DFT results

compound	space group	case	functional	remark	result
rhombohedral Zr4Tl4C3	R-3m, #166	-	r2SCAN meta-GGA	-	energy of formation -0.61 eV/atom
tetragonal Mg4As2Te	I-4m2, #119	-	HSE06 hybrid DFT	-	computed least direct gap 2.08 eV
monoclinic Ta2Te2O11	C2/c, #15	neutral oxygen vacancy defect (VO)	r²SCANh	-	change of the net moment by a vacancy 0.00 μB
Ba3SrAg8Si4S16	P-42m	(001) surface	r²SCAN+rVV10	may be polar	surface energy 0.93 J/m2
hexagonal CaBe4SnO7	P63mc, #186	-	r²SCAN+rVV10	-	density 4.39 g/cm³; energy above competing phases 2 meV/atom; cohesive energy 6.02 eV/atom
tetragonal W3Ga	P4/nmm, #129	-	r2SCAN meta-GGA	-	computed band gap 0.00 eV
monoclinic Ba2MnO3	C2/c, #15	(11-1) surface plane	r²SCAN+U	-	surface energy 0.75 J/m2
tetragonal ordered Sr0.5Ca0.5HoSbSe	I4/mmm, #139	-	r2SCAN meta-GGA	-	density 6.15 g/cm³; energy above competing phases 86 meV/atom; states at Fermi level 0.01 per eV per atom
tetragonal Al2SeO6	P42/mnm, #136	-	r2SCAN meta-GGA	-	shear modulus 157 GPa; Young's modulus 384 GPa
Na6HgTe3	I4/mmm	(103) surface	r²SCAN+rVV10	-	ionization energy 3.79 eV
D022 TaPd3	-	(111) surface plane	r2SCAN meta-GGA	-	work function 4.52 eV
trigonal Ba5Ta4O15	P-3m1, #164	-	r2SCAN meta-GGA	-	electronic permittivity by r2SCAN 4.40
tetragonal ScNiBC	P4/nmm, #129	-	r2SCAN meta-GGA	-	volume 10.6 Å³/atom
tetragonal SrCoGe3	I4mm, #107	(100) surface plane	r2SCAN meta-GGA	on (100), nearest to Co	barrier to splitting gaseous H2 in r2SCAN 0.09 eV
monoclinic HfSnO4	P2/c, #13	-	r²SCAN+rVV10	-	energy of formation -2.88 eV/atom
tetragonal La2GaN2	P4/nmm, #129	face: (0 0 1)	r2SCAN meta-GGA	-	surface energy of the lowest termination of (001) 0.68 J/m²; work function of the lowest termination of (001) 1.91 eV